Computed values

* ordered Y<sub>3</sub>Ga<sub>0.5</sub>Al<sub>0.5</sub>C (P4/mmm, #123): PBE (remark: doubtful) density of states within about 0.2 eV of the Fermi level 0.238 states/eV per atom